DFT results

- rhombohedral Al3GaIn3P7 (R3m): DFT-HSE06 theoretical minimum direct band gap 1.847 eV
- tetragonal Al2BaCaIn2Te8 (P422), under biaxial strain of -3% in the (001) plane: DFT-r2SCAN relative change in the (001) interplanar spacing 1.230 %
- monoclinic Ca5NbO6 (C2/m), uniaxial [100] strain of +2.4%, laterally clamped: PET-OMat-S (machine-learned potential) softest optical mode frequency at q = 0 (negative if unstable) 138.9 cm-1
- tetragonal Co2Sc3Sn (P4/mmm): SevenNet-0 (machine-learned potential) atomic volume 17.9 Å3/atom
- hexagonal GeIrTi (P-6m2), uniaxially strained by +0.75% along [0001]: v2-sregTM D(E) averaged from about 0.2 eV below to about 0.2 eV above EF 0.706 states/eV per atom, ⟨vF⟩ 3.988 10⁵ m/s
- rhombohedral Co2LaSi (R-3m): DFT-PBEsol atomic volume 16.8 Å3/atom
- tetragonal Au2NiZn3 (P4/mmm): DFT-HSE06 ΔHf -0.24 eV/atom
- rhombohedral AsIn5Sb4 (R3m), cell parameters taken from Ga5AsSb4: AM05 D(E) averaged from about 0.2 eV below to about 0.2 eV above EF 0.025 states/eV per atom
- gallium antimonide (GaSb), sheared by +4.5% between the [110] and [001] axes: DFT-PBEsol softest optical mode frequency at q = 0 (negative if unstable) 214.2 cm-1
- Ba4SrAu2S4O4 (Immm): DFT-r2SCAN theoretical electronic band gap 1.20 eV
- Ca4Nb2S9 (P63/m): DFT-r2SCAN (remark: doubtful) harmonic mean of the directional hole effective masses 1.137 m_0
- monoclinic Pt5Rh (C2/m): DFT-PBEsol bulk elastic modulus 290 GPa